NMe3 adsorbed on dried amorphous SiO2, with strained, exposed Si and 1.4 free OH per nm² (undissociated, 0.69 molecules/nm²) was studied in RPBE-D3//r2SCAN+rVV10 (remark: the same calculation in r2SCAN+rVV10 missed its lab check; one small patch, and a learned potential made the glass; the surface is metastable, as it has a lower form), where its energy of adsorption, negative when adsorption is favorable equals -1.62 eV.